Simulation summary

r²SCAN run on AgPt2Te3 (P-3m1) finished: shear modulus μ = 19.9 GPa, Young's modulus of elasticity = 52.8 GPa, Poisson's ratio ν = 0.33, mass density = 9.92 g/cc, K = 49.1 GPa, Ranganathan–Ostoja-Starzewski anisotropy index = 1.9
r2SCAN+rVV10 run on monoclinic Rb2TlGaBr4 (No. 10) finished: effective mass of holes in the b direction = 4.0 m_e, effective mass of holes at an angle of 7° to [10−1] = 4.9 m_e, effective mass of holes at an angle of 7° to [101] = 6.7 m_e